DFT results

r2SCAN+rVV10 run on Sn3HgPb2S6 (space group P-31m) finished: density of states within about 0.4 eV of the Fermi level = 0.227 states/eV per atom
HSEsol run on AuCu (space group C2/m) finished: density of states within about 0.4 eV of the Fermi level = 0.215 states/eV per atom
DFT (LDA) run on Sn₄P₅N₃ (space group R3, No. 146) finished: density of states within about 0.4 eV of the Fermi level = 0.261 states/eV per atom
mBEEF run on Ta₂CoNi₃ (space group R3̄m, No. 166) finished: density of states within about 0.4 eV of the Fermi level = 1.081 states/eV per atom
DFT (r2SCAN) run on Zr8AgAuIn2 (space group C2/m), +2% biaxial strain in the (001) plane finished: density of states within about 0.4 eV of the Fermi level = 0.930 states/eV per atom, mean in-plane stress, positive in tension = 1.343 GPa
revTPSS run on ScAl₃ (space group R3̄m, No. 166) finished: density of states within about 0.4 eV of the Fermi level = 0.336 states/eV per atom
DFT (PBEsol) run on Hf₆Mn₃Ni₂Ir (space group Immm, No. 71) finished: density of states within about 0.4 eV of the Fermi level = 0.690 states/eV per atom, shear modulus (Hill average) = 73.21 GPa, Young's modulus (Hill average) = 193.9 GPa, highest zone-centre vibration of the computed cell = 221.2 cm⁻¹, energy of mixing from Hf2MnIr and Hf2MnNi in the Fm-3m structure = 8.419 meV/atom, Poisson's ratio (Hill average) = 0.324
DFT (r2SCAN) run on orthorhombic NiGe (space group Pnma, No. 62) finished: density of states within about 0.4 eV of the Fermi level = 0.309 states/eV per atom
OFR2 run on Sc₂SiTe (space group R3̄m, No. 166) finished: density of states within about 0.4 eV of the Fermi level = 0.219 states/eV per atom
hybrid DFT (HSE06) run on YLu₃Al₄ (space group Im3̄m, No. 229) finished: density of states within about 0.4 eV of the Fermi level = 0.355 states/eV per atom, shear modulus (Hill average) = 43.68 GPa, Young's modulus (Hill average) = 108.2 GPa, highest zone-centre vibration of the computed cell = 284.4 cm⁻¹, energy of mixing from YAl and LuAl in the Pm-3m structure = 2.812 meV/atom, Poisson's ratio (Hill average) = 0.239
hybrid DFT (HSE06) run on GePb₃C₃Sn (space group Cm, No. 8) finished: density of states within about 0.4 eV of the Fermi level = 0.044 states/eV per atom
WC run on Ca₄Cd (space group P1̄, No. 2) finished: density of states within about 0.4 eV of the Fermi level = 1.009 states/eV per atom